1. ScCoH3 in Cmcm: HSEsol density of states within about 0.4 eV of the Fermi energy 0.102 states/eV per atom
2. C11b Cr2Al, yttrium on the chromium site (YCr), sublattice concentration 1/18: HSEsol density of states within about 0.4 eV of the Fermi energy 0.457 states/eV per atom